Calculated properties

With r2SCAN+rVV10, we obtain for SrHfO3 perovskite with combined Bi_Sr and K_Sr substitution (1 and 1 per 8 f.u.) (cell relaxed to zero stress, most favorable configuration found, in space group Pm) (remark: not checked against measurements) a proportion of the valence band edge derived from oxygen states of 0.86, a proportion of the valence band edge derived from bismuth states of 0.10, a hafnium character of the conduction-band-edge states of 0.81, a strontium character of the conduction-band-edge states of 0.09 and an oxygen character of the conduction-band-edge states of 0.07.

Calculations on a periodic (110) heterostructure of alternating BaTiO3 and BaZrO3 perovskite layers (fully relaxed P4mm cell, repeat of 1 + 1 cation layers) with r2SCAN+rVV10 (remark: not checked against measurements) yield a proportion of the valence band edge derived from oxygen states of 0.99, a titanium character of the conduction-band-edge states of 0.74 and a zirconium character of the conduction-band-edge states of 0.21.

With r2SCAN+rVV10, we obtain for a NaCl-type MgO–ZnO superlattice with (111) orientation (fully relaxed R-3m cell, repeat of 1 + 1 cation layers) (remark: not checked against measurements) a proportion of the valence band edge derived from oxygen states of 0.79, a proportion of the valence band edge derived from zinc states of 0.20, an oxygen character of the conduction-band-edge states of 0.44, a zinc character of the conduction-band-edge states of 0.41 and a magnesium character of the conduction-band-edge states of 0.14.

With r2SCAN+rVV10, we obtain for (Sc, W) co-doped rutile TiO2 with 2 Sc and 1 W on Ti sites in 16 formula units (lowest-energy arrangement identified, zero stress, space group Cm (No. 8)) (remark: not checked against measurements; the rutile cell can't hold a distortion that may lower it) a proportion of the valence band edge derived from oxygen states of 0.97, a titanium character of the conduction-band-edge states of 0.70, a tungsten character of the conduction-band-edge states of 0.17 and an oxygen character of the conduction-band-edge states of 0.10.

With r2SCAN+rVV10, we obtain for perovskite BaTiO3 with 1 Nd for Ba and 1 Al for Ti in 8 formula units (one quasi-random cell, stress-free, space group R3m) (remark: not checked against measurements; 4f levels left out) a proportion of the valence band edge derived from oxygen states of 0.99, a titanium character of the conduction-band-edge states of 0.90 and an oxygen character of the conduction-band-edge states of 0.08.